Calculated properties

| Crystal | Case | Functional | Remark | Thermochemical onset at 0 K [eV] |
|---|---|---|---|---|
| gas-phase ion-pair formation e⁻ + SeH(NEt2) → SeH⁻ + NEt2⁺ (rearranged) + e⁻ | - | CCSD(T)//ωB97X-D3(BJ) | not checked against measurements | 5.02 |
| the gas-phase ion-pair formation e⁻ + TaF4(NHMe) → TaF3(NHMe)⁺ + F⁻ + e⁻ | - | CCSD(T)//ωB97X-D3(BJ) | not checked against measurements | 9.46 |
| gas-phase dissociative ionization e⁻ + InMe(Me-amd) → In(Me-amd)⁺ + CH3 + 2 e⁻ | Me-amd: N,N'-dimethylacetamidinato | CCSD(T)//ωB97X-D3(BJ) | not checked against measurements | 7.95 |
| gas-phase dissociative ionization e⁻ + SbCl2(OiPr) → SbCl(OiPr) + Cl⁺ + 2 e⁻ | - | B2GP-PLYP-D3(BJ)//ωB97X-D3(BJ) | not checked against measurements | 16.42 |
| gas-phase dissociative ionization e⁻ + ZrCl3(hmds) → ZrCl2(hmds) + Cl⁺ + 2 e⁻ | hmds: bis(trimethylsilyl)amido | r2SCAN-D4//ωB97X-D3(BJ) | not checked against measurements | 18.03 |
| gas-phase dissociative ionization e⁻ + SeCl(NHtBu) → Se(NHtBu)⁺ + Cl + 2 e⁻ | - | B2GP-PLYP-D3(BJ)//ωB97X-D3(BJ) | not checked against measurements | 10.14 |
| the gas-phase dissociative ionization e⁻ + CoCp(CO)(SMe2) → CoCp(SMe2) + CO⁺ + 2 e⁻ | - | PBE0-D3(BJ)//ωB97X-D3(BJ) | not checked against measurements; a ground state's spin is unsure | 15.26 |
| the gas-phase dissociative electron attachment e⁻ + CoCl2(OMe2) → CoCl(OMe2)⁻ (as loosely held pieces) + Cl | - | CCSD(T)//ωB97X-D3(BJ) | not checked against measurements | 3.57 |
| gas-phase dissociative electron attachment e⁻ + ScH(iPr)2 → ScH(iPr) + iPr⁻ | - | ωB97M-V//ωB97X-D3(BJ) | not checked against measurements | 2.95 |
| the gas-phase dissociative electron attachment e⁻ + InCp3 → InCp2 + Cp⁻ | - | r2SCAN-D4//ωB97X-D3(BJ) | not checked against measurements | 0.22 |
| gas-phase dissociative electron attachment e⁻ + NbCl4(OtBu) → NbCl3(OtBu)⁻ + Cl | - | ωB97M-V//ωB97X-D3(BJ) | not checked against measurements | 1.17 |
| gas-phase dissociative ionization e⁻ + AsMe2(NEt2) → AsMe2⁺ + NEt2 + 2 e⁻ | - | CCSD(T)//ωB97X-D3(BJ) | not checked against measurements | 10.32 |